{"compound": "Ti6ZnSb2", "space_group": "P-62m", "method": "PET-OMAD-S (machine-learned potential)", "bulk modulus B [GPa]": 116}
{"compound": "RbRhO2", "space_group": "No. 166", "method": "PBEsol", "atomic volume [Å³/atom]": 13.2}
{"compound": "MgHgO2", "space_group": "R-3m", "method": "SevenNet-0 (machine-learned potential)", "C44 [GPa]": 2.19, "ν_VRH": 0.383}
{"compound": "NaCd2AlSe3S", "space_group": "No. 8", "method": "PBEsol", "VRH shear modulus G [GPa]": 13.14, "Hill-averaged Young's modulus [GPa]": 35.82, "ν_VRH": 0.363, "longitudinal wave speed cL in a polycrystal [km s⁻¹]": 3.770, "transverse elastic wave velocity in the polycrystal [km s⁻¹]": 1.746}
{"compound": "NbPt", "space_group": "Amm2", "system": "+1% uniaxial strain along [001]", "method": "HSE06", "wavenumber of the lowest-lying optical phonon at the Brillouin zone centre (negative if imaginary) [cm^-1]": 79.99}
{"compound": "Mg4PdSn", "space_group": "No. 97", "method": "revTPSS", "remark": "doubtful: it includes the strain energy of another functional's geometry", "formation energy [eV/atom]": -0.29}
{"compound": "SnPt2S4Se2", "space_group": "P3m1", "system": "+3% uniaxial strain along [1-100]", "method": "DD-PBE0", "calculated minimum direct band gap [eV]": 1.224}
{"compound": "BaInAu2Zn", "space_group": "No. 119", "method": "PBEsol", "formation energy [eV/atom]": -0.50}
{"compound": "MgCdGe2P4", "space_group": "No. 82", "method": "HSE06", "calculated minimum direct band gap [eV]": 2.180}
{"compound": "cubic SnO2", "space_group": "No. 205", "system": "shear strain of +2.25% between the [110] and [001] directions", "method": "HSE06", "remark": "without LO-TO splitting", "top zone-centre optical mode [cm^-1]": 672, "experimental value": "unstrained SnO2 (rutile, P42/mnm): highest zone-centre phonon 782 cm⁻¹ (single crystal, B2g)"}
{"compound": "TiMnPb", "space_group": "No. 194", "method": "PBEsol+DMFT", "largest persistent d-electron local moment in the paramagnet [μB]": 3.216, "largest unscreened (instantaneous) d-shell local moment [μB]": 3.426}
{"compound": "TeSe2", "space_group": "C2", "method": "TASK", "calculated minimum direct band gap [eV]": 1.663}